First-principles data

crystal & symmetry & case & method & result \\
\hline
orthorhombic Cu$_{12}$Sn$_3$Sb & #25 & (001) biaxial strain, ε = +1.5% & DFT-PBE & D(E) averaged from about 0.4 eV below to about 0.4 eV above E$_F$ 0.254 states/eV per atom; mean in-plane normal stress in the tension-positive convention 1.476 GPa \\
hexagonal Cu$_2$PI & #187 & at 1.5 GPa & rev-vdW-DF2 & D(E) averaged from about 0.4 eV below to about 0.4 eV above E$_F$ 0.379 states/eV per atom \\